With LDA, we obtain for Mo$_4$S$_2$Se$_3$Te$_3$ in Pm, No. 6 (-0.75% uniaxial strain along [100]) a density of states within about 0.4 eV of the Fermi level of 0.367 states/eV per atom. With PBEsol, we obtain for Ti$_3$Mo$_3$Al$_2$C$_4$ in P3m1, No. 156 a density of states within about 0.4 eV of the Fermi level of 0.419 states/eV per atom. With r²SCAN, we obtain for WRuO4 in Pmmm (remark: doubtful: the average over energy may be far from the value at the Fermi level itself, and can even change the other way) a density of states within about 0.4 eV of the Fermi level of 0.465 states/eV per atom. With PBE, we obtain for Ta$_2$NbCo$_9$ in P$\bar{3}$m1, No. 164 a density of states within about 0.4 eV of the Fermi level of 1.093 states/eV per atom.